DFT results

r2SCAN + T-matrix and Boltzmann transport predicts that B replacing Si (B_Si) in 3C-silicon carbide [F-43m] (charge -1, no free-carrier scattering, 1e20 defects/cm³) (remark: this method missed its lab check on dopants that give free carriers; the defect's scattering is probably a little low) has a mean phonon-defect scattering rate from the force-constant change alone (2 THz) of 0.0043 ns⁻¹, a mean phonon-defect scattering rate from the force-constant change alone (3 THz) of 0.029 ns⁻¹, a mean phonon-defect scattering rate from the force-constant change alone (4 THz) of 0.13 ns⁻¹, a mean phonon-defect scattering rate from the force-constant change alone (6 THz) of 1.1 ns⁻¹, a mean phonon-defect scattering rate from the force-constant change alone (8 THz) of 6.1 ns⁻¹ and a mean phonon-defect scattering rate from the force-constant change alone (12 THz) of 34 ns⁻¹.